Q: What does DFT (r2SCAN) give for Li4OsH6 (space group R-3c, No. 167)?
A: The mean Bader charge (Li) is 0.88 e, the mean Bader charge (Os) is -0.25 e and the mean Bader charge (H) is -0.55 e.

Task: estimate the DFT (r2SCAN) result for Zn3In2O6 (space group P21/m, No. 11).
Answer: mean Bader charge (Zn) 1.31 e, mean Bader charge (In) 1.91 e and mean Bader charge (O) -1.29 e

Task: estimate the r2SCAN+U result for LiCuNiF6 (space group P42nm, No. 102).
Answer: mean Bader charge (Li) 0.92 e, mean Bader charge (Cu) 1.76 e, mean Bader charge (Ni) 1.54 e and mean Bader charge (F) -0.70 e

Q: What does DFT (r2SCAN) give for Rh3Ir2Zn (space group P4/mmm, No. 123)?
A: The mean Bader charge (Rh) is -0.07 e, the mean Bader charge (Ir) is -0.08 e and the mean Bader charge (Zn) is 0.38 e.

Task: estimate the DFT (r2SCAN) result for Rb2TiCl2F4 (space group C2/m).
Answer: mean Bader charge (Rb) 0.90 e, mean Bader charge (Ti) 2.43 e, mean Bader charge (Cl) -0.69 e and mean Bader charge (F) -0.71 e

Q: What does DFT (r2SCAN) give for K4Nb2Si8O23 (space group P-1, No. 2)?
A: The mean Bader charge (K) is 0.90 e, the mean Bader charge (Nb) is 2.93 e, the mean Bader charge (Si) is 3.34 e and the mean Bader charge (O) is -1.57 e.

Q: What does r2SCAN+rVV10 give for Cs5CuO2Se (space group P4/mmm)?
A: The mean Bader charge (Cs) is 0.76 e, the mean Bader charge (Cu) is 0.33 e, the mean Bader charge (O) is -1.33 e and the mean Bader charge (Se) is -1.47 e.

Q: What does DFT (r2SCAN) give for La3Ag2Ga (space group P4/mmm, No. 123)?
A: The mean Bader charge (La) is 1.26 e, the mean Bader charge (Ag) is -1.24 e and the mean Bader charge (Ga) is -1.31 e.